formula & symmetry & system & functional & calculated minimum direct energy gap [eV] \\
\hline
CaGeTe$_2$ & R$\bar{3}$m & at 3 GPa & HSE06 & 2.061 \\